According to r2SCAN, Co incorporated on the Fe sublattice in α-iron disilicide (25% Co doping) has a DOS within ~0.4 eV of EF of 0.278 states/eV per atom, a spin polarization around the Fermi energy of 44.00 %, a total spin moment ms of the cell of 1.711 μ_B and a max. atomic spin moment ms of 0.883 μ_B.

According to PBEsol, the (110) surface of tetragonal Ru3CoNiAl5 (space group No. 99) (film 8.3 angstroms in thickness) has a surface energy σ of 2.38 J/m^2.

At the rev-vdW-DF2 level, the (110) surface of MgHf2Zr (space group P4mm) (8.8 Å film) shows a vacuum work function of 3.90 eV.

At the r2SCAN level, Al incorporated on the In sublattice in tetragonal AgInGeS4 (space group No. 82) (1 out of 5) shows a lattice parameter a of 5.871 Å, a lattice constant c of 9.896 Å, an average distance from the dopant site to its 4 nearest neighbors of 2.271 Å and a ΔV_atom/V_atom of -1.881 %.

At the r2SCAN level, Li incorporated on the Pb sublattice (site 1 of 2) in orthorhombic lead(II,IV) oxide (Pb3O4) (space group No. 55) (1 out of 12) (remark: doubtful) shows a substitutional energy of 2.63 eV.

At the MACE-MPA-0 (machine-learned potential) level, Pb incorporated on the Si sublattice in α-quartz silica (1 out of 9) shows a substitutional energy of 7.58 eV.

At the r2SCAN+D3(BJ)-ATM level, neutral Te on the S site (site 6 of 7) in trigonal Ti2Mo2S7Te (space group No. 156) (vs. pure elements, 36 atoms/cell) (remark: doubtful: it includes the strain energy of another functional's geometry) shows an E_form of 1.24 eV.

According to r2SCAN, a thin film exposing the (110) face of Ru2CoCuAl4 (~8 Å thick, outermost Al replaced by Ag) (remark: doubtful) has a vacuum work function of 4.46 eV.

According to r2SCAN, the (100) surface of AlB2N2P (space group I-4m2) (4.5 Å film) has a ⟨dNN⟩ of 1.678 Å, a film thickness t from the outermost nuclear positions of 3.560 Å and a shortest interatomic distance d_min of 1.505 Å.

At the HSE06 level, hexagonal BaAg4Zn (space group No. 187) shows a DOS within ~0.4 eV of EF of 0.328 states/eV per atom.

According to r2SCAN, the (001) surface of AuBiTe (space group P213) (6.9 Å film) has a surface energy σ of 0.22 J/m^2.

At the r2SCAN-L level, a neutral Rh vacancy (4-fold site) in YRh6Si4 (space group P-6m2) (33-atom cell, from the pure elements) (remark: doubtful: it includes the strain energy of another functional's geometry) shows an E_form of 1.82 eV.

At the r2SCAN level, the (010) surface of monoclinic Sr2N2Cl (space group No. 15) (film 4.1 angstroms in thickness) shows a surface energy σ of 0.75 J/m^2.

At the HSE06 level, Ag incorporated on the Hg sublattice in monoclinic MgHgZn2Se4 (space group No. 8) (1 out of 4) shows a substitutional energy of 1.21 eV.

According to r2SCAN, the (010) surface of orthorhombic YAsSe (space group No. 62) (film 3.9 angstroms in thickness) has an electron affinity χ of 4.95 eV.

According to rVV10, a 2D sheet of monoclinic TaMoReSe6 (space group No. 8) (1 ML) has an IP of 5.21 eV.

According to PBEsol, a neutral native O interstitial in monoclinic ferrous pyrophosphate (Fe2P2O7) (space group No. 14) (44-atom supercell) has a total spin moment ms of the cell of 34 μ_B and a max. atomic spin moment ms of 3.674 μ_B.

According to r2SCAN, cubic Ni4AgS8 (space group No. 216) has a formation enthalpy of -0.31 eV/atom.

According to EAM (force field), tetragonal Ti5Pt4Pd (space group No. 123) has a bulk modulus B0 of 152 GPa.

According to PBEsol, the (11-20) surface of trigonal Nb2WMoC4 (space group No. 156) (film 4.4 angstroms in thickness) has a surface energy σ of 3.31 J/m^2.

At the r2SCAN level, Hf2ZrTiN4 (space group P4mm) shows a lattice parameter a of 3.168 Å and a lattice constant c of 8.964 Å.

At the rev-vdW-DF2 level, Ta incorporated on the Nb sublattice in rhombohedral Zr3NbTe8 (space group No. 166) (1 out of 4) shows a DOS within ~0.4 eV of EF of 0.447 states/eV per atom.

According to HSE06, hexagonal TaFeGe (space group No. 186) has a DOS within ~0.4 eV of EF of 0.298 states/eV per atom, a spin polarization around the Fermi energy of -24.14 % and a max. atomic spin moment ms of 2.470 μ_B.

According to r2SCAN+D3(BJ)-ATM, TiRu3P2 (space group Pmc21) has a mean atomic volume of 13.3 Å³/atom.

According to r2SCAN, the (110) surface of YZn4Ga2 (space group Cmmm) (11.6 Å film) has a surface energy σ of 1.21 J/m^2.

According to r2SCAN+D3(BJ)-ATM, Mg incorporated on the Zn sublattice (next to 3 Se and 1 Te) in triclinic Cd3Zn2Se3Te2 (space group No. 1) (1 out of 6) has a theoretical largest gap near EF of 0.985 eV and a theoretical HOMO-LUMO gap of 0.985 eV.

According to r2SCAN, monoclinic Sn2BiSbSe5 (space group No. 8) has a shortest interatomic distance d_min of 2.721 Å.

At the PBEsol level, O incorporated on the S sublattice (next to 1 Mn and 2 Nb) in a sheet of NbMn2S6 (1 out of 18) (remark: doubtful: the cells may be in different spin or electronic states, so their differences needn't come from the stated change) shows a DOS within ~0.4 eV of EF of 0.355 states/eV per atom and a spin polarization around the Fermi energy of -42.64 %.

At the LDA level, neutral Mg on the Se site (site 2 of 4) in trigonal Mg3Cd3Se4Te2 (space group No. 156) (vs. pure elements, 48 atoms/cell) (remark: doubtful: it includes the strain energy of another functional's geometry) shows an E_form of 4.71 eV.

At the r2SCAN level, trigonal Ta2WCo9 (space group No. 164) shows a DOS within ~0.4 eV of EF of 0.771 states/eV per atom.

At the PBEsol level, CmO (space group Fm-3m) (remark: not the ground state) shows a mean atomic volume of 14.6 Å³/atom.

At the rVV10 level, a neutral native Sb interstitial in triclinic HSbS2 (space group No. 2) (vs. pure elements, 32 atoms/cell) shows an E_form of 1.41 eV.